Simulation summary

[PET-OMat-S (machine-learned potential)] CuIrW2 [Pmm2]: shear modulus (Hill average) = 94.87 GPa, Young's modulus (Hill average) = 254.7 GPa, Poisson's ratio (Hill average) = 0.342, longitudinal speed of sound in a polycrystal = 4.738 km/s, transverse speed of sound in a polycrystal = 2.321 km/s, elastic Debye temperature = 316.8 K